Simulation summary

Q: What does r2SCAN+D3(BJ) give for a two-dimensional (2D) nanosheet of monoclinic SnPtS2Se2 (C2/m) (2 layers)?
A: The cleaving energy is 0.38 J/m2.